Calculations on MnNi$_6$ [R$\bar{3}$m] with r²SCAN yield a volume of 11.0 A^3/atom.